First-principles data

[r²SCAN] Ru_Cu substitution at the CSL Σ5 (310)[001] symmetric tilt boundary in θ CuAl2, replacing copper 2.0 Å from the grain-boundary plane, one solute atom for every 0.91 nm² (remark: not checked against measurements): bulk-to-segregation-site energy difference for the solute, substitutional in bulk CuAl2 as reference (negative = exothermic segregation) = -0.01 eV